Calculated properties

| Compound | Case | Method | Remark | Lowest unoccupied level of the slab (after the step, with any gaseous product gone, relative to vacuum) [eV] |
|---|---|---|---|---|
| (101)-oriented alpha-cristobalite SiO2 with a surface concentration of 4.9 NH2/nm2 | reaction N-H* + ZrCp(NMe2)3 → N-Zr(C5H5)(NMe2)2* + HNMe2 (first ligand exchange), computational cell spanning 1.63 nm^2 | HSE06-D3(BJ)//r2SCAN+rVV10 | the surface is metastable, as it has a lower form | -0.81 |
| hydrogen-terminated germanium (111) with one Ge-H bond per top-layer atom | etch step (*Ge)SiH2Cl + HCl(g) → *GeH + SiH2Cl2(g) (HCl breaking the last Si-Ge back bond), lateral cell size: 1.25 nm² | HSE06-D3(BJ)//r2SCAN+rVV10 | its k-points omit Γ, so the gap may be too wide | -3.05 |